Calculated properties

r2SCAN+rVV10 gives MoO3·H2O (P21/c) a calculated band gap E_g of 2.61 eV.
r2SCAN meta-GGA gives RbAlBr4 (No. 88) a volume of 36.5 Å3/atom.
r2SCAN+rVV10 predicts that Rb2TlSbI6 (No. 87) has a mass density of 4.54 g/cm³, a ΔE vs. competing phases of 43 meV per atom and a cohesive energy per atom of 2.51 eV atom⁻¹.
HSE06 hybrid DFT gives NaAcTe2 (No. 166) a calculated band gap E_g of 2.36 eV.
r2SCAN+rVV10 gives La2Al2Cl (No. 166) a formation energy of -1.16 eV atom⁻¹.
r2SCAN meta-GGA predicts that stannite-type Cu2CdSiTe4 has a volume of 28.0 Å3/atom.
r2SCAN meta-GGA gives Li4Y3Ni4Sb4 (No. 215) a net magnetization of 0.00 Bohr magnetons per atom.
r2SCAN meta-GGA gives Fe4ZnB4 (No. 115) a formation energy of -0.22 eV atom⁻¹.